At the r²SCAN level, an In atom (bonded to 5 O; 3.85 Å from the defect) at an O vacancy (charge 0; the missing O was bonded to 1 In and 2 Zn; nearest metals Zn at 1.6 Å, Zn at 1.6 Å, In at 2.1 Å, Zn at 2.8 Å and In at 3.0 Å) in amorphous In-Ga-Zn oxide (In:Ga:Zn = 1:1:2) (remark: not checked against measurements; a learned potential made the glass; with the core hole its sign may differ) shows an initial-state In 1s binding-energy shift (relative to its element's mean in the defect-free film) of -0.03 eV and an initial-state In 1s binding-energy shift (relative to the same atom without the defect) of 0.02 eV.
According to r²SCAN, an In atom (bonded to 6 O; to 5 O without the defect; 3.34 Å from the defect) at interstitial H (charge -1; as H on metal; nearest metals Ga at 1.6 Å, Zn at 1.9 Å, Zn at 3.1 Å, In at 3.2 Å and In at 3.3 Å) in In-Ga-Zn oxide (amorphous, 2:1:3 metal atomic ratio) (remark: not checked against measurements; a learned potential made the glass; usually not the lowest form at this charge; includes a lasting rearrangement of the glass; without the cell's charged background, about 0.2 eV higher per unit of positive charge; with the core hole its sign may differ) has an initial-state In 1s binding-energy shift (relative to its element's mean in the defect-free film) of 0.00 eV and an initial-state In 1s binding-energy shift (relative to the same atom without the defect) of -0.31 eV.
According to r²SCAN, an In atom (bonded to 5 O and 1 H; to 6 O without the defect; 2.08 Å from the defect) at interstitial H (charge -1; as H on metal; nearest metals Ga at 1.6 Å, In at 2.1 Å, Ga at 3.0 Å, Ga at 3.0 Å and Ga at 3.3 Å) in amorphous In-Ga mixed oxide with a molar In-to-Ga ratio of 1:5 (remark: not checked against measurements; a learned potential made the glass; usually not the lowest form at this charge; without the cell's charged background, about 0.2 eV higher per unit of positive charge; with the core hole its sign may differ) has an initial-state In 1s binding-energy shift (relative to its element's mean in the defect-free film) of -0.11 eV and an initial-state In 1s binding-energy shift (relative to the same atom without the defect) of -0.01 eV.
According to r²SCAN, an In atom (bonded to 6 O; 3.96 Å from the defect) at interstitial H (charge -1; as H on metal; nearest metals In at 1.8 Å, In at 1.9 Å, In at 3.0 Å, In at 3.1 Å and In at 3.1 Å) in amorphous In-Ga mixed oxide with a molar In-to-Ga ratio of 3:1 (remark: not checked against measurements; a learned potential made the glass; usually not the lowest form at this charge; without the cell's charged background, about 0.2 eV higher per unit of positive charge; with the core hole its sign may differ) has an initial-state In 1s binding-energy shift (relative to its element's mean in the defect-free film) of -0.04 eV and an initial-state In 1s binding-energy shift (relative to the same atom without the defect) of -0.10 eV.
According to r²SCAN, an In atom (bonded to 5 O; 3.38 Å from the defect) at two interstitial H from a split H2 (charge 0; as one H on metal and a hydroxyl; the metals nearest to either H are In at 1.7 Å, Zn at 2.5 Å, Ga at 2.6 Å, In at 2.6 Å and Ga at 3.0 Å) in amorphous In-Ga-Zn oxide (In:Ga:Zn = 2:1:1) (remark: not checked against measurements; a learned potential made the glass; the structure isn't a minimum in HSE06; with the core hole its sign may differ) has an initial-state In 1s binding-energy shift (relative to its element's mean in the defect-free film) of 0.49 eV and an initial-state In 1s binding-energy shift (relative to the same atom without the defect) of 0.68 eV.
According to r²SCAN, an In atom (bonded to 6 O; 3.37 Å from the defect) at an O vacancy (charge +2; the missing O was bonded to 3 In; nearest metals In at 2.0 Å, In at 2.1 Å, In at 2.2 Å, In at 3.4 Å and In at 3.6 Å) in amorphous-phase In2O3 (remark: not checked against measurements; a learned potential made the glass; without the cell's charged background, about 0.2 eV higher per unit of positive charge; with the core hole its sign may differ) has an initial-state In 1s binding-energy shift (relative to its element's mean in the defect-free film) of -0.21 eV and an initial-state In 1s binding-energy shift (relative to the same atom without the defect) of 0.04 eV.
According to r²SCAN, an In atom (bonded to 6 O; 3.96 Å from the defect) at an O vacancy holding one H (charge +1; as H on metal; the missing O was bonded to 2 In and 2 Ga; nearest metals In at 1.9 Å, Ga at 2.0 Å, In at 2.1 Å, Ga at 2.9 Å and Ga at 3.6 Å) in amorphous In-Ga mixed oxide with a molar In-to-Ga ratio of 2:1 (remark: not checked against measurements; a learned potential made the glass; includes a lasting rearrangement of the glass; without the cell's charged background, about 0.2 eV higher per unit of positive charge; with the core hole its sign may differ) has an initial-state In 1s binding-energy shift (relative to its element's mean in the defect-free film) of -0.36 eV and an initial-state In 1s binding-energy shift (relative to the same atom without the defect) of 0.06 eV.
According to r²SCAN, an In atom (neighbours O at 2.13, 2.14, 2.14 and 2.15 Å; H at 1.85 Å; nearest metal In at 3.28 Å; 1.85 Å from the defect) at interstitial H (charge -1; as H on metal; nearest metals In at 1.8 Å, In at 2.1 Å, Zn at 3.0 Å, In at 3.1 Å and In at 3.4 Å) in In-Ga-Zn oxide (amorphous, 4:1:1 metal atomic ratio) (remark: not checked against measurements; a learned potential made the glass; usually not the lowest form at this charge; without the cell's charged background, about 0.2 eV higher per unit of positive charge; with the core hole its sign may differ) has an initial-state In 1s binding-energy shift (relative to its element's mean in the defect-free film) of 0.10 eV and an initial-state In 1s binding-energy shift (relative to the same atom without the defect) of -0.24 eV.
According to r²SCAN, an In atom (bonded to 5 O; 2.87 Å from the defect) at an O vacancy (charge 0; the missing O was bonded to 2 In and 2 Ga; nearest metals In at 2.0 Å, Ga at 2.0 Å, Ga at 2.4 Å, In at 2.9 Å and In at 3.4 Å) in amorphous In-Ga mixed oxide with a molar In-to-Ga ratio of 1:1 (remark: not checked against measurements; a learned potential made the glass; with the core hole its sign may differ) has an initial-state In 1s binding-energy shift (relative to its element's mean in the defect-free film) of -0.12 eV and an initial-state In 1s binding-energy shift (relative to the same atom without the defect) of -0.02 eV.
At the r²SCAN level, an In atom (bonded to 5 O; 3.50 Å from the defect) at interstitial H (charge +1; as a hydroxyl; nearest metals Zn at 2.3 Å, In at 2.4 Å, In at 2.6 Å, In at 2.7 Å and In at 3.5 Å) in In-Ga-Zn oxide (amorphous, 3:2:1 metal atomic ratio) (remark: not checked against measurements; a learned potential made the glass; without the cell's charged background, about 0.2 eV higher per unit of positive charge; with the core hole its sign may differ) shows an initial-state In 1s binding-energy shift (relative to its element's mean in the defect-free film) of 0.14 eV and an initial-state In 1s binding-energy shift (relative to the same atom without the defect) of 0.02 eV.
At the r²SCAN level, an In atom (bonded to 5 O and 1 H; to 5 O without the defect; 1.96 Å from the defect) at interstitial H (charge -1; as H on metal; nearest metals In at 2.0 Å, In at 2.0 Å, Zn at 2.6 Å, Zn at 3.0 Å and Ga at 3.2 Å) in amorphous In-Ga-Zn oxide (In:Ga:Zn = 5:1:3) (remark: not checked against measurements; a learned potential made the glass; usually not the lowest form at this charge; without the cell's charged background, about 0.2 eV higher per unit of positive charge; with the core hole its sign may differ) shows an initial-state In 1s binding-energy shift (relative to its element's mean in the defect-free film) of -0.20 eV and an initial-state In 1s binding-energy shift (relative to the same atom without the defect) of -0.07 eV.
According to r²SCAN, an In atom (bonded to 6 O; 3.61 Å from the defect) at an O vacancy (charge +2; the missing O was bonded to 4 In; nearest metals In at 2.2 Å, In at 2.6 Å, In at 2.7 Å, In at 3.1 Å and In at 3.6 Å) in In-Ga-Zn oxide (amorphous, 3:1:1 metal atomic ratio) (remark: not checked against measurements; a learned potential made the glass; without the cell's charged background, about 0.2 eV higher per unit of positive charge; with the core hole its sign may differ) has an initial-state In 1s binding-energy shift (relative to its element's mean in the defect-free film) of 0.23 eV and an initial-state In 1s binding-energy shift (relative to the same atom without the defect) of 0.18 eV.